Calculated properties

Q: What does PBEsol give for the band of the O-H stretch of OH bonded to Si (one mode per cell) at the reacting site after the step O-H* + HfCp2Cl2 → O-Hf(C5H5)2Cl* + HCl on α-cristobalite SiO₂(101) surface with 4.9 single silanol groups per nm² (simulation cell of 1.6 nm²) (remark: not checked against measurements; the product may have lower forms; rough, from few k-points)?
A: The infrared intensity per cell, sum of the two in-plane polarizations is 150 km/mol.